C2NTe3Y6 in C2/m by PET-OMAD-S (machine-learned potential) → formation energy -1.2 eV atom⁻¹